{"formula": "Ir8As8Te3Se5", "sg": "P1", "xc": "r2SCAN+rVV10", "theoretical bandgap [eV]": 1.15}
{"formula": "BiBaO3", "sg": "P-1", "xc": "HSE06", "theoretical bandgap [eV]": 1.29}
{"formula": "SnHfN2", "sg": "R3m", "xc": "HSE06", "theoretical bandgap [eV]": 1.24}
{"formula": "zincblende MgSe", "xc": "HSEsol", "theoretical bandgap [eV]": 3.55, "experiment": "band gap 4.05 eV (zinc blende, 300 K)"}
{"formula": "Na3La8CuNb4O24", "sg": "P-1", "xc": "HSE06", "theoretical bandgap [eV]": 2.77}
{"formula": "MgAl4As4Te", "sg": "P21", "xc": "HSE06", "theoretical bandgap [eV]": 2.54}
{"formula": "RhGaO3", "sg": "P63/mmc", "xc": "HSE06", "theoretical bandgap [eV]": 3.45}
{"formula": "Ta2MgN4", "sg": "Fd-3m", "xc": "HSE06", "theoretical bandgap [eV]": 1.27}
{"formula": "Ba6Lu3MgHO9Br4", "sg": "Amm2", "xc": "HSEsol", "theoretical bandgap [eV]": 4.83}
{"formula": "Mg2TeSe", "sg": "I-42d", "xc": "HSE06", "theoretical bandgap [eV]": 3.22}
{"formula": "Ti7KC26S14", "sg": "P3", "xc": "r2SCAN+rVV10", "theoretical bandgap [eV]": 0.00}
{"formula": "LiAlO2", "sg": "C2/c", "xc": "HSE06", "theoretical bandgap [eV]": 8.27}
{"formula": "AgTmSe2", "sg": "Pnma", "xc": "HSE06", "remark": "4f levels left out", "theoretical bandgap [eV]": 2.67}
{"formula": "Sn3Ca2GeP4", "sg": "R-3m", "xc": "r2SCAN", "theoretical bandgap [eV]": 0.00}
{"formula": "Ta2RaSe4", "sg": "Pbcm", "xc": "HSE06", "theoretical bandgap [eV]": 0.75}
{"formula": "SrSnTe2", "sg": "R-3m", "xc": "r2SCAN", "theoretical bandgap [eV]": 1.48}
{"formula": "TiCu2RaS4", "sg": "P3121", "xc": "HSE06", "theoretical bandgap [eV]": 2.21}
{"formula": "ZnAs2O4", "sg": "P4/mnc", "xc": "HSE06", "theoretical bandgap [eV]": 2.70}
{"formula": "PbO2", "sg": "Pbca", "xc": "r2SCAN", "theoretical bandgap [eV]": 0.00, "experiment": "PbO2 (β, P42/mnm): optical gap 1.7 eV"}
{"formula": "Ti5HfN6", "sg": "C2/m", "xc": "r2SCAN", "theoretical bandgap [eV]": 0.00}
{"formula": "MoW2TaHfLaS10", "sg": "P21/m", "xc": "HSE06", "theoretical bandgap [eV]": 1.13}
{"formula": "alpha-Mo3Bi2O12", "xc": "HSE06", "theoretical bandgap [eV]": 3.69, "experiment": "band gap 2.88 eV"}
{"formula": "Mn4Pr3PbO12", "sg": "Pm", "xc": "r2SCAN", "remark": "4f levels left out", "theoretical bandgap [eV]": 0.00}
{"formula": "SnGe25Si14", "sg": "P-4", "xc": "r2SCAN", "theoretical bandgap [eV]": 0.65}